First-principles data

crystal  case  theory  remark  result
AlN(10-10), with one NH2 on each top Al and one H on each top N, after replacing 6.5 NH2 per nm² by Cl  0.93 nm^2 surface supercell  r²SCAN+rVV10  -  vacuum potential energy step change from the unmodified surface, relative to the deep-slab potential 2.46 eV
gaseous CF3CH2CH3⁺  doublet, cation of: 1,1,1-trifluoropropane  ωB97X-D3(BJ)  -  spin population (Hirshfeld) on the C atom with no C–H bond 0.25; Hirshfeld atomic spin population of each F 0.09
Al adatom on Al-terminated θ-CuAl2(001)  ideal surface with the energetically preferred termination  r²SCAN + transition-state theory with r²SCAN vibrations  this method missed its lab check on pure metals' adatoms  log10 D of the defect itself, not weighted by its concentration, in cm²/s at 300 °C -5.1; common logarithm of the surface mass-transport product δD (cm³/s) in stoichiometric material at 100 °C -21.7; common logarithm of the surface mass-transport product δD (cm³/s) in stoichiometric material at 300 °C -17.2; common logarithm of the surface mass-transport product δD (cm³/s) in stoichiometric material at 400 °C -16.0
the aqueous oxidation of the Si-Si bond of SiHF2-SiH3 (a cluster model of silicon) by HO2⁻  3 further explicit waters, etchant at 1 mol/L, multistep oxidation  DLPNO-CCSD(T)/CBS//B3LYP-D4 plus ωB97M-V/SMD solvation  this method missed its lab check; the change with temperature is unreliable; another path, with a much lower barrier, may be taken instead  log10 of the reaction rate per bond in 1/s from the Eyring equation at 80 °C with 1 M etchant 7.6
interstitial O in amorphous Ga-Zn-O with an Ga/Zn atomic ratio of 1/5  at a site where it rests at charge 0 as a peroxide ion, with O bonded to Zn at 2.03 Å, Zn at 2.04 Å, Zn at 2.06 Å, and O bonded to Zn at 1.93 Å, Zn at 2.10 Å, Fermi level at the conduction band minimum, against ½O2  HSE06  a learned potential made the glass; not checked against measurements, and a related check on crystals missed; one site in one model  defect formation energy, q = 0 0.65 eV; defect formation energy, q = -2 -1.21 eV
acetylacetone (enol) adsorbed on fluorinated monoclinic HfO2(001), with 7.6 bridging F per nm²  molecularly adsorbed at 0.95 per nm²  ωB97M-V//r²SCAN+rVV10  not checked against measurements; one of several forms of this termination; the surface is metastable, as it has a lower form  adsorbate binding energy E_b (more negative = stronger binding) -1.64 eV
the reaction CH3C* → CH2C* + H* on Ir(111)  -  harmonic transition-state theory on r²SCAN+rVV10//rev-vdW-DF2  the same calculation in rev-vdW-DF2 missed its lab check on barriers  log10 of the forward rate coefficient in s⁻¹ at 200 °C 4.8; log10 of the forward rate coefficient in s⁻¹ at 300 °C 6.2; log10 of the forward rate coefficient in s⁻¹ at 400 °C 7.1; log10(k_rev/s⁻¹) at 300 °C, per site at unit coverages 6.4
non-crystalline Al₂O₃ layer over a non-crystalline InGaZn₄O₇ underlayer  C on O's site with added H (charge -1; 1.6 Å into the amorphous InGaZn4O7 from the interface; nearest its centre are C at 0.5 Å, H at 0.5 Å and Zn at 2.0 Å) in a stack  PBEsol on HSE06 geometries  atoms' shifts narrowly missed their lab check; one small model of the interface; a lower structure may be missing  defect-induced O 1s core-level binding-energy shift without final-state effects, for an individual atom 3.5 Å from the defect centre -0.18 eV; defect-induced O 1s core-level binding-energy shift without final-state effects, for an individual atom 3.6 Å from the defect centre -0.22 eV; defect-induced ΔE_B(O 1s) (initial state, one atom 3.8 Å from the defect center, lower of 2 distinct values there) -0.27 eV; initial-state ΔBE(O 1s) due to the defect (single atom, higher ΔBE of 2 site types 3.8 Å from defect center) -0.17 eV